With r2SCAN, we obtain for CdS in F-43m (in shear on (111) along [11-2], other stresses relaxed) a d_min(Cd–S) at peak stress (neighbor pairs of the unstrained lattice) of 2.55 angstrom and a largest separation of initially neighbouring cadmium and sulfur atoms at the highest stress reached of 2.60 angstrom.